{"formula": "Cl solute atom at the Σ9 (221) symmetric tilt grain boundary about the [1-10] axis in body-centred cubic Mo", "case": "Mo-site substitution, d = 1.6 Å from the GB plane, GB area per solute 0.89 nm²", "xc": "DFT (r2SCAN)", "remark": "this method missed its lab check; the solute relaxes over 1 Å off that site", "segregation energy relative to a substitutional site in bulk Mo (negative = favorable segregation) [eV]": -2.17}